rev-vdW-DF2 run on 1T-zirconium disulfide(0001) slab (space group P-3m1) finished: specific surface energy = 0.16 J/m2
r2SCAN meta-GGA run on HfZr2(11-1) slab (space group Cm) finished: specific surface energy = 2.07 J/m2
r2SCAN meta-GGA run on tungsten triboride(40-1) slab (space group C2/m) finished: specific surface energy = 2.28 J/m2
r2SCAN+rVV10 run on Cs4PdPtC4(10-10) slab (space group P-3m1) finished: specific surface energy = 0.31 J/m2
r2SCAN meta-GGA run on Y2MgNi2(001) slab (space group P4/mbm), spin-unpolarized finished: specific surface energy = 1.36 J/m2
DFT (PBE) run on WIr3 (space group Pm-3m), (221) surface finished: specific surface energy = 2.72 J/m2
r2SCAN+rVV10 run on alpha-lead dioxide(010) slab finished: specific surface energy = 1.25 J/m2
r2SCAN+rVV10 run on TlZrTe2(10-12) slab (space group P3m1) finished: specific surface energy = 0.30 J/m2
r2SCAN+rVV10 run on Na2Pd3Ge(01-12) slab (space group R-3m) finished: specific surface energy = 1.21 J/m2
r2SCAN meta-GGA run on CaIn (space group Pm-3m), (110) surface finished: specific surface energy = 0.69 J/m2
r2SCAN meta-GGA run on B2 TmMg(310) slab (space group Pm-3m) finished: specific surface energy = 1.16 J/m2
r2SCAN+rVV10 run on zinc-blende ZnPo(211) slab finished: specific surface energy = 0.49 J/m2